Simulation summary

| Compound | Symmetry | Functional | Result |
|---|---|---|---|
| Ta2LuLaO8 | No. 5 | MACE-MPA-0 (machine-learned potential) | G_VRH 60.57 GPa; VRH Young's modulus 159.3 GPa; VRH Poisson's ratio 0.315; isotropic aggregate VP 5.118 km/s; S-wave velocity of the polycrystalline material 2.660 km/s; Debye temperature ΘD from the average sound velocity 377.0 K |
| Ga4MgAs4Se | No. 160 | M06-SX | calculated band gap Eg 1.29 eV |